DFT results

| crystal | system | functional | remark | result |
|---|---|---|---|---|
| 1.9 HCl/nm² adsorbed on hydroxylated monoclinic HfO2(001) with an initial bridging-OH coverage of 7.6 nm⁻² | 1.05 nm^2 surface supercell | HSE06//r²SCAN+rVV10 | - | highest occupied level of the slab (relative to vacuum) -7.92 eV; lowest unoccupied level of the slab (relative to vacuum) -2.37 eV |
| attack of OH⁻, accompanied by N(CH3)4⁺, that cleaves the Si–Ge bond of SiH2(GeH3)-GeH3 (a molecular model of SiGe) in water | associative mechanism, 3 additional explicit waters, preformed etchant complex at 1 mol/L | ωB97M-V/SMD//B3LYP-D4 | this method missed its lab check; a structure keeps a stray imaginary mode; the vibrations don't confirm a saddle | electronic energy of the first transition state relative to the separated reactants (Si-O forms) -21.2 kJ/mol |
| aq. reaction producing CH3COOH + Ge(SiH3)2(OSiH3)2 from CH3C(O)OOH + Ge(SiH3)3(OSiH3) | undissociated species, c = 1 mol/L, pure H2O as implicit solvent only | ωB97M-V/C-PCM//B3LYP-D4 | checked against only a few measurements | Gibbs energy of reaction at 25 °C -440.3 kJ/mol |
| Ca-doped polar orthorhombic HfO2 (Pca2₁) with Ca on 3.12% of cation sites and charge-compensating vacancies on 1.56% of O sites | stress-free, single Hf31CaO63 special quasirandom structure, collective polarization reversal through the nonpolar tetragonal intermediate | r²SCAN+rVV10 | - | volume per cation site (at the transition state) 33.29 Å³; theoretical band gap (at the transition state) 4.6 eV |
| bare p(2x2) Si(100) slab with buckled Si–Si dimers | band of the antisymmetric C-H stretch of CH2 bonded to C and N (the higher in wavenumber of 2 such; one mode per cell) at the reacting site after the step Hf(NEtMe)4 → Hf(NEtMe)3* + NEtMe*, supercell cross-section 1.2 nm² | DFT-PBEsol | not checked against measurements; the product may have lower forms; rough, from few k-points | infrared intensity (per cell, summed over both in-plane directions) 5.9 km/mol |
| P21/c-phase ZrO2 with 12.5% of cation sites Y, 6.25% of cation sites Ge and 3.12% of O sites vacant to compensate charge | zero stress, one Zr26Y4Ge2O62 special quasirandom structure (SQS) | r²SCAN+rVV10 | - | mean Born effective charge of Y 3.93 e; mean Born effective charge of Zr 5.18 e; mean Born effective charge of Ge 4.44 e; mean Born effective charge of O -2.57 e |
| antipolar orthorhombic (Pbca) HfO2 with Sr on 3.12% of the cation sites and compensating vacancies on 1.56% of the O sites | clamped to the polar phase's (111) plane at +3% biaxial strain, in its own lowest orientation, one quasi-random Hf31SrO63 cell | HSE06 on r²SCAN+rVV10 geometries | not checked against measurements | theoretical band gap (counting any defect levels) 5.8 eV |
| a free-standing (100) film of 5 cation layers cut from cubic (Fm-3m) ZrO2 | bare, held to its symmetry | r²SCAN+rVV10 | not checked against measurements; keeps its phase only while its symmetry is held | spacing between cation layers 1 and 2 (counted from the surface, mean of both faces) 2.615 Å; spacing between cation layers 2 and 3 (counted from the surface, mean of both faces) 2.561 Å |
| amorphous-phase InGaZnO4 | O vacancy (charge +1; the missing O was bonded to 1 In, 2 Ga and 1 Zn; nearest metals Ga at 1.8 Å, Zn at 2.1 Å, In at 2.3 Å, Ga at 2.3 Å and Ga at 3.4 Å) | HSE06 on r²SCAN geometries | not checked against measurements; a learned potential made the glass; it may ionize in a larger cell; this form is never the stable one in HSE06 | standard deviation of the whole ESR pattern from In, Ga and H hyperfine splittings 87.3 mT; standard deviation of the whole ESR pattern from In, Ga and H hyperfine splittings (without the nucleus that adds most) 57.3 mT; participation ratio of the spin (as a share of a cell of about 170 atoms) 0.048 |
| a-In-Ga-Zn-O (In:Ga:Zn = 1:3:6) containing an H_i defect | structure 8, 154 atoms per cell | DFT-r2SCAN | a learned potential made the glass; not checked against measurements; the RPA puts such levels lower in energy | transition level below conduction band (+1/-1, between each charge's most stable site, counting only the hydride at -1) -0.85 eV; transition level below conduction band (+1/-1, between each charge's most stable site) -0.80 eV |
| surface reaction HCOOH_ads → HCO_ads + OH_ads on Mo(110) with a Br precoverage of 5.3 × 10¹⁴ atoms/cm² | cell cross-section 1.12 nm^2 | harmonic transition-state theory on RPBE//rev-vdW-DF2 | the layer rearranges into a higher form than its reference, and a lower one may exist; any barrier to entering the layer is left out | log10 of the reaction probability per collision from the gas (300 °C, if the layer doesn't block it) -8.9 |
| Ge dangling bond (back-bonds to two Ge and one Si) near the interface of SiO2 on strain-relaxed Si0.25Ge0.75(001) | 0.5 Å into the Si0.25Ge0.75 from interface 2, total charge +1, reaction: Ge-H + H on an anion → bare Ge + H2 | HISS | one path at one site in one model; the same calculation in HSE06 missed its lab check | energy of the initial state relative to the neutral dangling bond alone, H2 in the gas and a hole at the valence edge of Si0.25Ge0.75 0.04 eV; energy of the transition state relative to the neutral dangling bond alone, H2 in the gas and a hole at the valence edge of Si0.25Ge0.75 0.81 eV; energy of the final state relative to the neutral dangling bond alone, H2 in the gas and a hole at the valence edge of Si0.25Ge0.75 0.34 eV |